Computed values

Cu2MgGeTe4 (space group I-42m), temperature: 600, bands: hse06, carriers: electrons, doping: 19 by AMSET without the carriers' screening of phonons (r2SCAN's bands fitted to HSE06's, with spin-orbit coupling) => Seebeck coefficient calculated with AMSET at 600 K and an electron concentration of 10¹⁹ cm⁻³ -309 μV K⁻¹
chalcopyrite lithium indium ditelluride, gap: HSE06, wavelength: 248, period: 100, width: 30, height: 150 by an index that was given by hand (remark: with an index that was given by hand) => WGP extinction ratio at 248 nm 57.4 dB, TM transmittance of the wire-grid polarizer at 248 nm 41 %, film refractive index at 248 nm 2.76, optical constant k of the film at 248 nm 1.56
Hf4InGaC2 (space group P-6m2) by r²SCAN => D_calc 11.33 g/cm3, decomposition energy ΔE_d (compound minus competing phases) 21 meV atom⁻¹, cohesive energy 6.57 eV per atom, N(E_F) 0.24 per eV per atom
hexagonal SnRhZr (space group P-62c) by isotropic Eliashberg theory in r2SCAN => isotropic Eliashberg T_c 0.9 K
CsTa3Te3 (space group P21/m) by r²SCAN => r.m.s. velocity on the Fermi surface 3.03 10⁵ m/s, Drude plasma frequency for E ∥ a 0.75 eV, ħω_p,b 3.31 eV, unscreened plasma frequency along c 0.78 eV, maximum-to-median ratio of the three plasma frequency components, calculated with r2SCAN 4.1
orthorhombic silicon dioxide (SiO2) (space group Ibam) by HSE => computed band gap 7.6 eV [experiment: SiO2 (α-quartz, P3121): band gap = 8.9 eV]
SrBiScHfO6 (space group Pc) by r²SCAN => ε_elec from r2SCAN 4.82
thiospinel Rh2CoS4 by HSE06, on the structure from r2SCAN+rVV10 => ε_∞ (HSE06) 12.59